DFT results

With r2SCAN, we obtain for InMg3Te4 [R-3m, #166] a magnetic moment per atom of 0.0 μB/atom.
Calculations on Cs2TiSe3 [C2/m] with r2SCAN+rVV10 yield a magnetic moment per atom of 0.0 μB/atom.
Calculations on ZrAcO2N [Pnma, #62] with PBEsol yield a magnetic moment per atom of 0.0 μB/atom.
Calculations on GaBe2CuSe4 [I-4, #82] with r2SCAN yield a magnetic moment per atom of 0.0 μB/atom.
Calculations on PdNi2Ge2 [I4/mmm, #139] with r2SCAN yield a magnetic moment per atom of 0.0 μB/atom.
Calculations on AlNiLa3O7 [P63, #173] with r2SCAN (remark: the magnetic order is undecided) yield a magnetic moment per atom of 0.2 μB/atom.
With r2SCAN+rVV10, we obtain for Rh2Mg5Ca4O4 [I4/mmm, #139] a magnetic moment per atom of 0.0 μB/atom.
Calculations on Mg4Al6O12Te [I-43m] with HSEsol yield a magnetic moment per atom of 0.0 μB/atom.
Calculations on Er2O2CN2 [P-3m1, #164] with r2SCAN (remark: 4f moments left out) yield a magnetic moment per atom of 0.0 μB/atom.
With r2SCAN, we obtain for LaMn2SiN [Cmcm] a magnetic moment per atom of 0.0 μB/atom.
With r2SCAN, we obtain for TaOsIr [Pnma] a magnetic moment per atom of 0.0 μB/atom.
With r2SCAN+rVV10, we obtain for BiHfBa [I4/mmm, #139] (remark: the magnetic order is undecided) a magnetic moment per atom of 0.0 μB/atom.
Calculations on V19S36 [P1, #1] with r2SCAN yield a magnetic moment per atom of 0.4 μB/atom.
Calculations on Mo2ReIr2B3 [R3m] with r2SCAN yield a magnetic moment per atom of 0.0 μB/atom.
With r2SCAN, we obtain for In4Rh2Hf5 [Pbam, #55] a magnetic moment per atom of 0.0 μB/atom.
With HSE06, we obtain for NiAs2O6 [P-31m, #162] a magnetic moment per atom of 0.0 μB/atom.
With r2SCAN, we obtain for Ba4Li2OF8 [P4/mmm, #123] a magnetic moment per atom of 0.0 μB/atom.
With r2SCAN, we obtain for Cu4ZrSi2 [P42/mnm, #136] a magnetic moment per atom of 0.0 μB/atom.
Calculations on NaNiSi2O6 [C2/c] with r2SCAN (remark: the magnetic order is undecided) yield a magnetic moment per atom of 0.1 μB/atom.
Calculations on WAcO4 [Cmcm, #63] with r2SCAN yield a magnetic moment per atom of 0.0 μB/atom.
With r2SCAN, we obtain for BiMgO5P [P21/c, #14] a magnetic moment per atom of 0.0 μB/atom.
With r2SCAN+U, we obtain for V3GaFe2O12 [Cmcm, #63] a magnetic moment per atom of 0.0 μB/atom.
Calculations on Zn2BeP6 [Pna21, #33] with r2SCAN yield a magnetic moment per atom of 0.0 μB/atom.
Calculations on Zr8PdP4Se8 [R3m, #160] with r2SCAN yield a magnetic moment per atom of 0.0 μB/atom.
Calculations on CaLaSb2 [R-3m] with r2SCAN yield a magnetic moment per atom of 0.0 μB/atom.
Calculations on NpLuO4 [R-3m, #166] with r2SCAN yield a magnetic moment per atom of 0.3 μB/atom.
Calculations on Mo16Ta18BaAs4 [P4/mmm, #123] with r2SCAN+rVV10 yield a magnetic moment per atom of 0.0 μB/atom.
Calculations on PbSb2O6-type SrSb2O6 [P-31m] with r2SCAN yield a magnetic moment per atom of 0.0 μB/atom.
Calculations on GaNiSm [Pnma, #62] with r2SCAN (remark: 4f moments left out) yield a magnetic moment per atom of 0.0 μB/atom.
Calculations on half-Heusler SnNiHf with r2SCAN yield a magnetic moment per atom of 0.0 μB/atom.
With r2SCAN+rVV10, we obtain for TaCa3F11 [P-1, #2] a magnetic moment per atom of 0.0 μB/atom.
Calculations on ordered MgTe0.25Se0.75 [I-42m, #121] with r2SCAN+rVV10 yield a magnetic moment per atom of 0.0 μB/atom.